Calculated properties

trigonal WTiNiO₆ in P312 was studied in r²SCAN+U, where its total magnetic moment per atom equals 0.00 μB per atom.
Ho3Mg3Pd3H in Amm2 was studied in r2SCAN (remark: 4f moments left out), where its total magnetic moment per atom equals 0.00 μB per atom.
rhombohedral TaScMg₂O₆ in R3 was studied in r2SCAN, where its total magnetic moment per atom equals 0.00 μB per atom.
Within r2SCAN, LiAlTi2O6 in R3 is found to have a total magnetic moment per atom of 0.00 μB per atom.
Within r2SCAN, hexagonal CuF₃ in P6/mmm is found to have a total magnetic moment per atom of 0.00 μB per atom.
Within r2SCAN, tetragonal Pt₂YB₂C in I4/mmm is found to have a total magnetic moment per atom of 0.00 μB per atom.
Within r2SCAN, B2 USb is found to have a total magnetic moment per atom of 1.51 μB per atom.
Within r2SCAN, triclinic AlCaBO₄ in P1 is found to have a total magnetic moment per atom of 0.00 μB per atom.
LiCrS2 in I41/amd was studied in r²SCAN+rVV10, where its total magnetic moment per atom equals 0.00 μB per atom.
Within HSE06, rhombohedral ordered Ba₀.₅Ca₀.₅CO₃ in R3̄m is found to have a total magnetic moment per atom of 0.00 μB per atom.
Within PBE, hexagonal LaP in P6₃/mmc is found to have a total magnetic moment per atom of 0.00 μB per atom.
Tl2SiXeF6 in I4/mmm was studied in r2SCAN, where its total magnetic moment per atom equals 0.00 μB per atom.
tetragonal Ti₅NiN₃ in P4/mmm was studied in r2SCAN, where its total magnetic moment per atom equals 0.27 μB per atom.
Within r2SCAN, tetragonal RuMg₂Gd₂ in I4/mmm (remark: the magnetic order is undecided) is found to have a total magnetic moment per atom of 2.89 μB per atom.
Within r2SCAN, cubic ScF₃ in Fd3̄m is found to have a total magnetic moment per atom of 0.00 μB per atom.
Rb2ZrF6 in P-3m1 was studied in PBE0, where its total magnetic moment per atom equals 0.00 μB per atom.